Simulation summary

formula	space group	system	functional	remark	result
SrZn3Ga9	P-1	neutral Ga vacancy (6-fold site), 26-atom cell	HSE06 hybrid DFT	-	density of states within about 0.4 eV of the Fermi level 0.315 states/eV per atom
Sr2NiPt3Si4	P-4m2, #115	-	HSE06 hybrid DFT	-	volume 18 Å³ per atom
WPdNi2Ge2	P4mm	neutral Ge-on-Pd antisite, 24-atom cell	r2SCAN meta-GGA	-	density of states within about 0.4 eV of the Fermi level 0.574 states/eV per atom
Ag2NiAu	Cmmm	-	PET-OMat-S (machine-learned potential)	-	volume 16 Å³ per atom
BaZnAl2	R-3m, #166	-	r2SCAN meta-GGA	-	density of states within about 0.2 eV of the Fermi level 0.554 states/eV per atom; mean Fermi velocity 4.936 10⁵ m/s
Ba2Y2Te3SeH2	Fmmm	-	r2SCAN meta-GGA	-	volume 30 Å³ per atom
Ta4Ir4Al7Pb	C2/m	far pair	MS-B86bl	doubtful: it includes the strain energy of another functional's geometry	interaction energy of the pair (negative for attraction) -0.001 eV
La3In2Ga (10-10) surface	P-3m1, #164	18.8 Å film	HSE06 hybrid DFT	-	calculated band gap 0.0 eV
FeCuO	P4/nmm, #129	-	rVV10	not the ground state	net moment 1.1 μB per atom
SrZn4Ge3	P4/mmm	neutral Sr vacancy, 32-atom cell	r2SCAN meta-GGA	-	mean outward shift of the defect site's first shell of neighbours -0.066 Å; largest shift of a host atom 0.125 Å
Ag4Cu	I4/m	(100) surface, 9.5 Å film	DFT (PBEsol)	-	surface energy 1.3 J/m²
Y5Si3	Fmmm, #69	Ga-on-Si substitution (10-fold site), 1 in 12	OFR2	-	density of states within about 0.4 eV of the Fermi level 1.058 states/eV per atom
Pt2Au3Ag2	C2/m, #12	-	EAM (force field)	without LO-TO splitting	top optical phonon 163 cm⁻¹
Sc2Hf2PdPt11	I4/mmm, #139	-	r2SCAN meta-GGA	-	energy of formation -1.1 eV per atom
TaSnSe2 (11-20) surface	P-6m2, #187	6.8 Å film	r2SCAN+SOC	-	surface energy 0.8 J/m²
LaTi2Rh2 (100) surface	I4/mmm, #139	8.5 Å film	r2SCAN+D3(BJ)-ATM+SOC	-	calculated band gap 0.0 eV
orthorhombic CuGeO3	Pmma	Sb substituting for Cu, 1 in 8	r2SCAN+D3(BJ)	not the ground state	lattice constant a 9.387 Å; lattice constant b 2.954 Å; lattice constant c 4.747 Å; mean distance from the doped site to its 4 nearest neighbours 2.094 Å; change in volume per atom 11.14 %
La2Ni4GaSi3	P-4m2	neutral Ga-on-Si antisite (4-fold site), 30-atom cell	TM	-	density of states within about 0.4 eV of the Fermi level 0.740 states/eV per atom
Gd2O2Te	I4/mmm	(101) surface, 3.7 Å film	DFT (PBEsol)	-	net moment 2.8 μB per atom
SrLaTeSe	R3m, #160	neutral Se vacancy, 28-atom cell, from the pure elements	DFT (PBEsol)	-	defect formation energy 4.6 eV
LuIrAl (10-10) surface	P-62m, #189	6.0 Å film	vdW-DF-C09	-	work function 3.2 eV
Au4Ag3Al	P4/mmm, #123	neutral Ag-on-Au antisite defect (13-fold site), 32-atom cell	DFT (PBEsol)	-	density of states within about 0.4 eV of the Fermi level 0.267 states/eV per atom
hafnium ditelluride	P63mc, #186	neutral Hf self-interstitial, 24-atom cell	rVV10	-	density of states within about 0.4 eV of the Fermi level 0.470 states/eV per atom
Ni4ZnAl (100) surface	C2/m, #12	3.8 Å film	HISS	doubtful: it includes the strain energy of another functional's geometry	surface energy 2.1 J/m²